First-principles data

Formula; System; Theory; Remark; Result
homogeneous gas-phase protolytic reaction between SiH2ClOH and H2O producing SiH2(OH)2 and HCl; -; CCSD(T)//ωB97X-D3(BJ); -; ΔH_rxn at 298 K -8.8 kJ/mol
gas-phase abstraction Ru(cymene)(tmm) + F → Ru(cyclo[C(CH(CH3)2)CHCHC(CH2)CHCH])(tmm) + HF; cymene: p-cymene, tmm: trimethylenemethane; PBE0-D3(BJ)//ωB97X-D3(BJ); the same calculation in ωB97M-V missed its lab check on transition metals' reaction enthalpies; ΔH_rxn at 298 K -182.5 kJ/mol
homogeneous gas-phase protolytic reaction between RuCl4 and HBr producing RuBrCl3 and HCl; -; CCSD(T)//ωB97X-D3(BJ); "the same calculation in ωB97M-V missed its lab check on transition metals' reaction enthalpies; a ground state's spin is unsure"; ΔH_rxn at 298 K -23.7 kJ/mol
WOCl4 + Si2Cl6 → WO(SiCl3)Cl3 + SiCl4 (silylation, gas phase); -; ωB97M-V//ωB97X-D3(BJ); not checked against measurements; "ΔH_rxn at 298 K -30.4 kJ/mol; reaction free energy ΔG at 100 °C and 1 bar -30.2 kJ/mol; reaction free energy ΔG at 200 °C and 1 bar -30.5 kJ/mol; reaction free energy ΔG at 300 °C and 1 bar -30.9 kJ/mol; reaction free energy ΔG at 400 °C and 1 bar -31.4 kJ/mol"
gas-phase oxidative addition IrCp(CO) + HBr → IrHCpBr(CO); -; PBE0-D3(BJ)//ωB97X-D3(BJ); "the same calculation in ωB97M-V missed its lab check on transition metals' reaction enthalpies; strong spin-orbit coupling is left out"; ΔH_rxn at 298 K -260.2 kJ/mol
the gas-phase abstraction Ti(CH3)2Cp2 + OH → Ti(CH2)(CH3)Cp2 + H2O; -; r2SCAN-D4//ωB97X-D3(BJ); the same calculation in ωB97M-V missed its lab check on transition metals' reaction enthalpies; ΔH_rxn at 298 K -93.3 kJ/mol
gas-phase ligand exchange Ir(acac)(CO)2 + TiCl4 → IrCl(CO)2 + Ti(acac)Cl3; acac: acetylacetonate; PW6B95-D3(BJ)//ωB97X-D3(BJ); not checked against measurements; ΔH_rxn at 298 K 53.3 kJ/mol
the gas-phase oxidative addition Ni(PF3)3 + CH3CH2I → Ni(C2H5)I(PF3)3; -; PW6B95-D3(BJ)//ωB97X-D3(BJ); "the same calculation in ωB97M-V missed its lab check on transition metals' reaction enthalpies; the path may end in a higher isomer of the product"; ΔH_rxn at 298 K -51.6 kJ/mol